Calculations on rhombohedral Sc<sub>4</sub>CuZnAl<sub>2</sub> [R-3m] with r2SCAN yield an average net Bader charge per Sc atom of 1.40 e, an average net Bader charge per Cu atom of -1.38 e, an average net Bader charge per Zn atom of -1.16 e and an average net Bader charge per Al atom of -1.53 e.

With r2SCAN, we obtain for monoclinic Ca<sub>3</sub>Mg<sub>2</sub>Al<sub>4</sub> [C2/m] an average net Bader charge per Ca atom of 1.26 e, an average net Bader charge per Mg atom of 1.18 e and an average net Bader charge per Al atom of -1.54 e.

With r2SCAN+rVV10, we obtain for orthorhombic LaSbTe [Pnma] an average net Bader charge per La atom of 1.63 e, an average net Bader charge per Sb atom of -0.53 e and an average net Bader charge per Te atom of -1.09 e.

With r2SCAN+rVV10, we obtain for TaOBrCl2 [C2/m] an average net Bader charge per Ta atom of 2.71 e, an average net Bader charge per O atom of -1.17 e, an average net Bader charge per Br atom of -0.42 e and an average net Bader charge per Cl atom of -0.56 e.

With r2SCAN+U, we obtain for monoclinic MgFeP<sub>4</sub>O<sub>12</sub> [C2/c] an average net Bader charge per Mg atom of 1.80 e, an average net Bader charge per Fe atom of 1.57 e, an average net Bader charge per P atom of 3.89 e and an average net Bader charge per O atom of -1.58 e.

Calculations on monoclinic SrCo<sub>2</sub>Br<sub>6</sub> [C2/c] with r2SCAN+U+rVV10 yield an average net Bader charge per Sr atom of 1.61 e, an average net Bader charge per Co atom of 1.10 e and an average net Bader charge per Br atom of -0.63 e.

Calculations on CaPdSb [Pnma] with r2SCAN yield an average net Bader charge per Ca atom of 1.40 e, an average net Bader charge per Pd atom of -0.82 e and an average net Bader charge per Sb atom of -0.58 e.

With r2SCAN, we obtain for orthorhombic Mo<sub>3</sub>RuB<sub>3</sub> [Cmcm] an average net Bader charge per Mo atom of 0.81 e, an average net Bader charge per Ru atom of -0.45 e and an average net Bader charge per B atom of -0.66 e.